surface reaction CH3* → CH2* + H* on the Al-terminated γ-TiAl(110) surface; harmonic transition-state theory on r²SCAN+rVV10//rev-vdW-DF2 (remark: the same calculation in rev-vdW-DF2 missed its lab check on barriers; the slab's lower magnetic state isn't used); log10 of the forward rate constant in s⁻¹ (200 °C) 2.9; log10 of the forward rate constant in s⁻¹ (300 °C) 4.4; log10 of the forward rate constant in s⁻¹ (400 °C) 5.5; log10 of the backward rate constant in s⁻¹ (300 °C, per site at unit coverages) -1.8